Calculations on P on N's site next to a vacancy of N in wurtzite GaN (space group P63mc) (charge 0, spin 1/2, about Cs symmetry, nucleus: Ga with 3 N at 1.96 to 1.97 Å and 1 Ga at 2.65 Å, 3.2 Å from the atom with the most spin) with r2SCAN on HSE06 geometries (remark: the isotropic part lacks core polarization; in a test radical the isotropic part was over 25% off the all-electron value) yield an A<sub>iso</sub>(⁶⁹Ga) of 506 MHz and a b(⁶⁹Ga) (axial hf term, A∥ = a + 2b) of 27.5 MHz.